DFT results

Mg6Cu16Si7 (space group Fm-3m) by r²SCAN → shear elastic modulus 65 GPa, modulus of elasticity 165 GPa
MgBe2Te3 (space group Cc, #9) by r²SCAN → ρ 4.52 g cm⁻³, energy relative to competing phases 45 meV per atom, cohesive energy Ec 3.31 eV atom⁻¹
GeS2 (space group I-42d, #122), temperature: 300 by Boltzmann equation in PBEsol → isotropic average of κph at T = 300 K from the Peierls-Boltzmann equation at the PBEsol level 4.84 W/m·K, lattice thermal conductivity along the least conductive direction at 300 K (BTE, PBEsol) 4.26 W/m·K, PBEsol-BTE phonon thermal conductivity anisotropy factor (maximum/minimum) at T = 300 K 1.40, mean relative phonon linewidth at 300 K (BTE, PBEsol) 0.81 %
La3GaO6 (space group Cmc2_1, #36) by r2SCANh (remark: without LO-TO splitting) → highest Γ-point phonon frequency 653 1/cm
Zn2GeTe4 (space group I-42m, #121) by r2SCAN+rVV10 → largest longitudinal-mode acousto-optic figure of merit 155.90 10⁻¹⁵ s³/kg, max. Brillouin FOM (n⁷p²/ρv) 2946.5 10⁻⁹ m² s/kg, pressure coefficient of the mean refractive index 46.90 10⁻³ per GPa, maximum stress-optic constant C 34.47 per TPa
Sr4Pd5Zn3(100) slab (space group Pm, #6) by r²SCAN → surface energy σ 0.85 J m-2
Ag2InGaO4 (space group P-3m1, #164) by Boltzmann equation in r2SCAN → proportion of κL due to wave-like phonon tunnelling at 300 K (Boltzmann equation, r2SCAN) 2.21 %, ratio of κL in the most conductive direction to that in the least conductive at 300 K (Boltzmann transport, r²SCAN) 1.59, lattice thermal conductivity along the least conductive direction at 300 K (BTE, r2SCAN) 11.18 W/m·K, average phonon linewidth-to-frequency ratio at 300 K from the Boltzmann transport equation with r2SCAN 2.40 %, r²SCAN-calculated mean κph at 300 K 13.4 W/m·K
Ba3Nb6Si4O26 (space group P-62m, #189) by HSE06 → calculated minimum direct band gap 3.87 eV
olivine-type Mg2SiS4 by AMSET without the carriers' screening of phonons (r2SCAN's bands fitted to HSE06's, with spin-orbit coupling) → polar optical phonon (POP) fraction of intrinsic electron scattering at 600 K 97 %, AMSET peak σS² along the most favourable axis divided by σS² along the least favourable axis at equal n-type doping and 600 K 3.1, n-type PF_max at 600 K (AMSET, best axis) 4.7 μW/(cm K²), electron conductivity σn at 600 K (10¹⁹ electrons/cm³, AMSET) 21 S/cm, electron mobility at n = 10¹⁹ cm⁻³ and 600 K (AMSET) 13 cm² V⁻¹ s⁻¹
Mg2In2SeS4 (space group P-3m1, #164) by r2SCAN+rVV10 → largest eigenvalue of κ_lat (r2SCAN, phonon BTE, T = 300 K) 9.03 W/m·K
Pd4S (space group P-42_1c, #114) by r2SCAN, from the Fermi surface → mean free-carrier plasma frequency ωpl 2.64 eV
Y2Hf2N3 (space group R-3m) by r²SCAN → E_form -1.59 eV atom⁻¹